[r²SCAN+rVV10//rev-vdW-DF2] atomic N on CH2CHCH2-precovered Ir(111) (2.9 CH2CHCH2/nm²), 1.03 nm² cell (remark: the same calculation in rev-vdW-DF2 missed its lab check on clean surfaces): formation energy relative to NH3(g) and H2(g) = 0.42 eV, adsorption energy difference from the bare surface (positive if weaker) = -0.11 eV
[rev-vdW-DF2] cyclo[CCH(O)CH2CH2CCHCH2CH2] surface species on rhodium (100) (remark: this method missed its lab check; some starts fell apart, so it may be short-lived): ΔE_form with H2O, CH4 and H2 gases as the energy reference = 6.47 eV
[r²SCAN+rVV10//rev-vdW-DF2] CH2CH2I on I/Ru(0001) at an I precoverage of 4.9 atoms/nm², 1.02 nm² cell (remark: the same calculation in rev-vdW-DF2 missed its lab check on clean surfaces; an adsorbed state may be short-lived): ΔE_form with CH4, HI and H2 gases as the energy reference = 1.42 eV
[RPBE//rev-vdW-DF2] C2 on O/Mo(321) at an O precoverage of 18.9 atoms/nm², 1.11 nm² cell (remark: the same calculation in rev-vdW-DF2 missed its lab check on clean surfaces; the surface itself rearranges; the layer rearranges into a higher form than its reference, and a lower one may exist; an adsorbed state may be short-lived; the layer has a lower arrangement that the search missed; may include a further rebuilding of the surface): formation energy relative to CH4(g) and H2(g) = 6.11 eV, adsorption energy difference from the bare surface (positive if weaker) = 3.79 eV
[RPBE//rev-vdW-DF2] Ru(acac)2(CO) adsorbed on Al/Ru-terminated RuAl(110), acac: acetylacetonate (remark: the same calculation in rev-vdW-DF2 missed its lab check): formation energy w.r.t. Ru(s) + CH4(g) + H2O(g) + H2(g) = 14.79 eV
[r²SCAN] interstitial H near the Si2N2O/Si(001) interface, 1.0 Å into the Si from interface 1, bonded to 1 Si at charge +1, bonded to 1 Si at charge -1, Fermi level at the VBM of Si, against H2 molecules (remark: one site in one model; includes a wider rearrangement of the stack; not checked against measurements): formation energy (q = +1) = -1.63 eV
[RPBE//rev-vdW-DF2] atomic H adsorbed on Si-terminated IrSi(011) (axes b < a < c) precovered with 2.5 CH2CHCH2 per nm², 1.57 nm² cell (remark: the same calculation in rev-vdW-DF2 missed its lab check on clean surfaces): E_f [reference species: H2(g)] = -0.46 eV, adsorption energy difference from the bare surface (positive if weaker) = -0.23 eV
[r²SCAN] B on Si's site near the interface of SiO2 on Si0.75Ge0.25(001) strained to Si, 1.1 Å into the amorphous SiO2 from interface 1, at a site bonded to 4 O, Fermi level at the VBM of Si0.75Ge0.25, against α-rhombohedral B and Si (remark: one site in one model; not checked against measurements): formation energy (q = -1) = 2.28 eV
[r²SCAN] a Si vacancy near the interface of HfO2 on Si(001), 1.6 Å into the Si from interface 2, the lower (001) face of Si against HfO2, at a site bonded to 4 Si, Fermi level at the VBM of Si, against Si (remark: one site in one model; includes a wider rearrangement of the stack; a charge may be bound only by the small cell; not checked against measurements): formation energy (q = -1) = 2.99 eV
[optB88-vdW//rev-vdW-DF2] AlClI3(ads) on Ni2Al3(10-11) with Al termination (remark: the same calculation in rev-vdW-DF2 missed its lab check; an adsorbate has partly split; some starts fell apart, so it may be short-lived): formation energy w.r.t. Al(s) + HCl(g) + HI(g) + H2(g) = -7.57 eV
[r²SCAN+rVV10//rev-vdW-DF2] SiH3SiH2SiH2* on NbSi2(10-12) (Si-terminated) with 9.1 Cl per nm² pre-adsorbed, 1.53 nm² cell (remark: the same calculation in rev-vdW-DF2 missed its lab check on clean surfaces; the surface itself rearranges; the layer rearranges into a higher form than its reference, and a lower one may exist; the layer has a lower arrangement that the search missed; the search may have missed a lower arrangement of the layer; may include a further rebuilding of the surface): formation energy relative to SiH4(g) and H2(g) = -0.82 eV
[HSE06 (relaxed in HSE06)] interstitial O in amorphous In-Ga-Zn oxide (In:Ga:Zn = 2:1:1), at a site where it rests at charge 0 as a peroxide ion, with O bonded to Zn at 2.06 Å, In at 2.18 Å, In at 2.40 Å, and O bonded to In at 2.16 Å, In at 2.19 Å, Zn at 2.28 Å, Fermi level at the conduction band minimum, against ½O2 (remark: a learned potential made the glass; not checked against measurements, and a related check on crystals missed; one site in one model; a lower form exists): defect formation energy, q = -2 = -0.67 eV
[HISS] O atom in an interstitial position near the boundary between monoclinic HfO2(001) and amorphous SiO2, 5.1 Å into the monoclinic HfO2 from interface 2, bonded to 3 Hf + 1 O at charge +2, bonded to 3 Hf at charge -2, Fermi level at the VBM of monoclinic HfO2, against O2 molecules (remark: one site in one model; not converged with the cell's size; not checked against measurements): formation energy (q = +2) = -1.54 eV
[HSE] interstitial H near the a-La2O3/a-HfO2 interface, 6.3 Å into the amorphous La2O3 from interface 2, bonded to 1 O at charge +1, bonded to 4 La at charge -1, Fermi level at the VBM of amorphous La2O3, against H2 molecules (remark: one site in one model; the H stays a proton, with its electrons on the stack's own atoms; not checked against measurements): formation energy (q = 0) = 0.79 eV
[RPBE//rev-vdW-DF2] Pt(CH3)3Cp adsorbed on Si-terminated PtSi(011) (axes b < a < c) precovered with 5.7 I per nm², 1.58 nm² cell (remark: the same calculation in rev-vdW-DF2 missed its lab check on clean surfaces): formation energy (against Pt(CH3)3Cp(g)) = 0.25 eV
[r²SCAN+rVV10//rev-vdW-DF2] adsorbed AlFI3 on the Al-terminated ZrAl3(110) slab in the D0₂₃ structure (remark: the same calculation in rev-vdW-DF2 missed its lab check; some starts fell apart, so it may be short-lived): formation energy w.r.t. Al(s) + HF(g) + HI(g) + H2(g) = -6.73 eV